Calculated properties

DFT (LDA) gives the chromium titanium zirconium nitride CrTiZrN3 (I4mm, #107) a computed band gap of 0.0 eV. hybrid DFT (HSE06) predicts that Cd1 Cs2 Ge1 O3 S1 (P1, #1) has a computed band gap of 3.6 eV. DFT (r2SCAN) predicts that the vanadium ruthenium nickel silicide VRuNi2Si5 (Imm2, #44) has a computed band gap of 0.0 eV. hybrid DFT (HSE06) gives Cs2InCrCl6 (Fm-3m) (remark: not the ground state) a computed band gap of 2.3 eV. DFT (PBEsol) predicts that the (10-10) surface of hexagonal Fe3Ge (8.8 Å thick) has a computed band gap of 0.0 eV. hybrid DFT (HSE06) predicts that Lu3NiGa2In3 intermetallic (P-62m, #189) has a computed band gap of 0.0 eV. DFT (PBEsol) gives ordered Sn1.25Ge0.25Si0.5C (P1, #1) a computed band gap of 0.0 eV. DFT (LDA) predicts that the (001) surface of strontium tin fluoride SrSnF6 (Fm-3m, #225) (17.5 Å thick) has a computed band gap of 5.0 eV.